Within r2SCAN, with independent particles, W23Si44Bi8As2 in P4/mmm, tetragonal (gap: HSE06, wavelength: 365, period: 100, width: 30, height: 150) is found to have a n_film(365 nm) of 3.71 and a film extinction coefficient at 365 nm of 2.31.
Ga3La2KGe5As4O2 in P21/m, monoclinic (temperature: 300) was studied in r2SCAN meta-GGA, where its r2SCAN-BTE phonon thermal conductivity at 300 K, maximised over all directions equals 9.15 W/m-K, its average lattice thermal conductivity κL at 300 K without isotope scattering (Boltzmann transport equation, r2SCAN) equals 6.62 W/m-K, its τ_4ph⁻¹/τ_tot⁻¹ for heat-carrying modes (r2SCAN-BTE, T = 300 K) equals 7.5 %, its κ-weighted median phonon MFP (r2SCAN, BTE, 300 K) equals 35.4 nm, its r2SCAN phonon thermal conductivity in the a direction at 300 K from Boltzmann transport theory equals 8.11 W/m-K and its lattice contribution to the thermal conductivity along b at 300 K (Boltzmann transport, r2SCAN meta-GGA) equals 9.15 W/m-K.